Simulation summary

V_O–H complex near the a-SiO2/a-InGaZnO4 interface, model 2 (at a depth of 6.4 Å in amorphous InGaZnO4 from interface 2) was studied in DFT (r2SCAN) (remark: one site in one model; shallow levels aren't counted; the passivant doesn't stay bonded at the defect; includes a wider rearrangement of the stack), where its charge state stable throughout the band gap of amorphous InGaZnO4 equals 3 e.